At the r²SCAN level, Sr2Pd2In(001) surface (C2/c) (terminated by half a layer of In, with Sr beneath) shows a γ_surf of 0.86 J/m^2.
At the r2SCAN+rVV10 level, Cs2PdI2Br4(112) surface (I4/mmm) (Br-terminated, with I beneath) shows a γ_surf of 0.24 J/m^2.
According to r2SCAN+U+rVV10, K3Mo2Br9(0001) surface (P63/m) (K-terminated, with 3 Br beneath) has a γ_surf of 0.19 J/m^2.
According to r2SCAN+rVV10, the (101) surface of BaPd2Sb2 (I4/mmm) (ending in half a plane of Ba over Pd) has a γ_surf of 0.89 J/m^2.
At the r2SCAN+U level, AgNi(CO3)2(22-1) surface (C2/c) (O-terminated, with O and 2 O beneath) shows a γ_surf of 0.24 J/m^2.
At the r²SCAN level, MgMnGe(100) surface (P4/nmm) (MgMnGe-terminated, with MgMnGe beneath) shows a γ_surf of 1.20 J/m^2.
At the r²SCAN level, low-temperature Ni3Sn2(100) surface (Sn-terminated, with NiSn beneath) shows a γ_surf of 1.50 J/m^2.
At the r2SCAN+rVV10 level, La6As5Te(131) surface (C2/m) (La6As5Te-terminated, with La beneath) shows a γ_surf of 0.75 J/m^2.
At the r²SCAN level, CaP4O11(001) surface (P21/c) (terminated by half a layer of O, with half a layer of O and 2 O beneath) shows a γ_surf of 0.66 J/m^2.
At the r²SCAN level, the (20-1) surface of Al4SiO8 (C2/m) (ending in O over Al) shows a γ_surf of 1.20 J/m^2.
According to r²SCAN, the (110) surface of La5Co2 (C2/c) (ending in La over Co) has a γ_surf of 0.80 J/m^2.
According to r²SCAN, the (010) surface of Sr2LuIrO6 (P21/c) (ending in O over O and Sr) has a γ_surf of 1.47 J/m^2.
According to r2SCAN+rVV10, the (001) surface of C6H18MnN4Se3Sn (P-1) (ending in H over 2 H) has a γ_surf of 0.11 J/m^2.
At the r²SCAN level, Ca4Ir(101) surface (I41/amd) (Ca-terminated, with Ca and 2 Ca beneath) shows a γ_surf of 0.43 J/m^2.
According to r²SCAN, CrSi2-type HfSn2(0001) surface (HfSn2-terminated, with HfSn2 beneath) has a γ_surf of 1.30 J/m^2.
At the r²SCAN level, Pt2In3(01-11) surface (P-3m1) (In-terminated, with Pt beneath) shows a γ_surf of 0.87 J/m^2.